Computed values

w-aluminum nitride, Ge(Al)–Li(Al) pair, charge 0, spin 1/2, about Cs symmetry, nucleus: Al with 4 N at 1.87 to 1.90 Å, 1.89 Å from the atom with the most spin by PBEsol on HSE06 geometries => quadrupole coupling eQVzz/h of ²⁷Al 4.19 MHz, net spin on the atom (in its Voronoi cell) 0.002 electrons
initially bare hexagonal La2O3(0001), after replacing 0.8 O per nm² by 2 Cl each, 1.20 nm² cell by r2SCAN+rVV10 (remark: from a provisional projection) => mean ICOHP of the intact back bonds to O before the modification (surface La bonded to 1 Cl of the added atoms) -3.12 eV, mean ICOHP of the intact back bonds to O after the modification (surface La bonded to 1 Cl of the added atoms) -3.29 eV